Computed values

- Sn₃PbSe₂Te₂ in Fmm2: PET-OMat-S (machine-learned potential) atomic volume 32 Å³/atom
- sodium nickel lead oxide (Na₂NiPbO₄) in P2/m, F(O) defect (next to 3 Na, 2 Ni and 1 Pb), doped with 25% fluorine: PBEsol (remark: doubtful) total magnetization of the cell 0.000 Bohr magnetons, highest spin moment of any atom 0.000 Bohr magnetons
- calcium mercury iodide (CaHgI₂) in R3̄m, (112̄0) face, slab thickness = 11.0 Å: WC specific surface energy 0.3 J/m2
- InAl₄P₄As in R3m, (112̄0) face, slab thickness = 4.0 Å: LAK ionization potential (IP) 6.2 eV
- TiRh₄Al₅ intermetallic in P4/mmm, neutral V(Al) defect (site 2 of 3), 40-atom supercell: r2SCAN average nearest-neighbor outward relaxation at the defect site -0.003 Å, largest displacement of a host atom 0.075 Å
- chromium gallium nitride (Cr₃GaN) in R3̄m, Hg(Ga) defect, on 1 of 7 sublattice sites: r2SCAN+SOC DOS near EF (about ±0.4 eV) 0.936 states/eV per atom
- ruthenium boride (RuB) in I4₁md, (110) face, slab thickness = 7.0 Å: WC electron work function 4.4 eV
- TiGa₆ intermetallic in P6₃/mmc, neutral Ti(Ga) defect (site 1 of 2), 28-atom supercell: WC (remark: doubtful: the average over energy may be far from the value at the Fermi level itself, and can even change the other way) DOS near EF (about ±0.4 eV) 0.432 states/eV per atom
- Bi3PS3 in P21/m: mTASK (remark: doubtful) orientationally averaged effective hole mass (harmonic average) 0.125 m_e
- Hg2Zn2SeTe3 in Pm, P substituting for Se (site 1 of 2), 1 in 4: PET-MAD-S 1.6+D3(BJ) (machine-learned potential) energy of substitution 1.0 eV
- CaSn2S3 in I4/mmm: HSE06 lattice parameter a 4.089 Å, lattice parameter c 17.41 Å, ρ 4.263 g/cm³, avg. NN distance rNN 2.848 Å, closest atom–atom distance 2.833 Å
- TiPtAg in P2/m: PET-OMat-S (machine-learned potential) (remark: doubtful: the cell and its end members may not have kept one structure) ΔE_mix vs. Cmmm Pt₂Ag and Cmmm Ti₂Ag -356.7 meV per atom
- ordered In₀.₂Al₀.₈P in I4̄m2, neutral V(P) defect (site 2 of 3), 50-atom supercell: PBE0 calculated HOMO-LUMO gap 1.342 eV, total magnetization of the cell 1 Bohr magnetons, highest spin moment of any atom 0.060 Bohr magnetons
- MgCd2S2Te in Cm: PBEsol atomic volume 27 Å³/atom
- BaBrI in P6̄2m: AM05 orientationally averaged effective hole mass (harmonic average) 0.863 m_e, Hill shear modulus 13.64 GPa, VRH Young's modulus 35.18 GPa, C11 45.43 GPa, C12 18.58 GPa, C13 20.86 GPa
- Sc₂BiSbTe₆, P(Te) defect (site 1 of 6) in a sheet, on 1 of 12 sublattice sites: r2SCAN (remark: doubtful) ionization potential (IP) 6.0 eV